Crystal, Space group, Method, Result
Cu2SnTe3, Imm2, r2SCAN+rVV10, plasmonic quality −ε1/ε2 at 800 nm 0.00
calcium copper silicide (CaCu2Si2), "I4/mmm, tetragonal", r2SCAN, plasmonic quality −ε1/ε2 at 800 nm 0.81; reflectance at 800 nm 63 %; transmittance of daylight through a film 10 nm thick 47 %; contrast of the reflectance between polarisations at 800 nm 19 points; ratio of the second-greatest to the greatest of the three principal plasma energies 0.85